Simulation summary

InGa4Sb5 (R3m); r²SCAN+rVV10; magnetic moment per atom: 0.00 Bohr magnetons per atom